DFT results

Within PBEsol+D3, Sr2MgGe2O7 melilite (remark: doubtful: it includes the strain energy of another functional's geometry) is found to have an enthalpy of formation of -2.48 eV per atom.
Within DFT (PBEsol), an atomically thin sheet of GeScSbTe4 is found to have a mean nearest-neighbour (NN) spacing of 2.879 Å, a geometric thickness (center to center of the outermost atoms) of 10.66 Å, a cell parameter a of 4.149 Å and a ⟨d⟩ from the Sc site to its 6 NNs of 2.923 Å.
tetragonal MoNi [P4/mmm] ((001) in-plane biaxial strain of +1.6%, no out-of-plane cell relaxation) was studied in MACE-MPA-0 (machine-learned potential), where its ΔE vs. the undeformed cell equals 10.45 meV per atom and its average in-plane normal stress (+ tensile, − compressive) equals 7.588 GPa.
Within DFT (PBEsol), trigonal Ga2AlAsSb2 [P3m1] ((0001) in-plane biaxial strain of +1.5%) is found to have a ΔE vs. the undeformed cell of 4.440 meV per atom and an average in-plane normal stress (+ tensile, − compressive) of 1.726 GPa.
Heusler MnRh2Sn [Fm-3m] was studied in PET-OMat-S (machine-learned potential), where its G_H equals 33.75 GPa, its E_Hill equals 94.87 GPa, its elastic constant C11 equals 171.7 GPa, its elastic constant C12 equals 164.4 GPa, its elastic constant C44 equals 95.85 GPa and its Poisson's ratio ν_H in the Hill approximation equals 0.405.
orthorhombic Cu2AuAg [Pmm2] ((001) in-plane biaxial strain of +0.5%) was studied in DFT (PBE), where its ΔE vs. the undeformed cell equals 0.461 meV per atom and its average in-plane normal stress (+ tensile, − compressive) equals 0.908 GPa.
Within DFT (PBE), Ca3Cu7NiSn4 [P63mc] is found to have a magnetization M of 0.00 Bohr magnetons per atom.
hexagonal CuIn2SnO6 [P-6m2] ((0001) in-plane biaxial strain of +1%, no out-of-plane cell relaxation) was studied in DFT (r2SCAN), where its mean nearest-neighbour (NN) spacing equals 2.023 Å, its distance from oxygen to the closest atom in its first coordination shell equals 1.929 Å and its distance from oxygen to the furthest atom in its first coordination sphere equals 2.063 Å.
tetragonal WCo3PtNi3 [P-4m2] (+1% [110] uniaxial strain) was studied in DFT (PBEsol), where its magnetization M equals 0.40 Bohr magnetons per atom.
Within optB88-vdW, orthorhombic CaZrRh2In10 [Pmmm] (-1.2% [001] uniaxial strain) is found to have an electronic density of states near the Fermi level (within about 0.4 eV) of 0.426 states/eV per atom, a ΔE vs. the undeformed cell of 0.844 meV per atom and an axial stress under uniaxial loading (tensile positive) of -1.022 GPa.
monoclinic TaTi3Si3Ge [Pm] was studied in vdW-DF-cx, where its calculated E_g equals 0.00 eV.
C14 TiZn2 [P63/mmc] (+3% biaxial strain in the (0001) plane) was studied in SCAN (remark: doubtful), where its electronic density of states near the Fermi level (within about 0.4 eV) equals 1.053 states/eV per atom.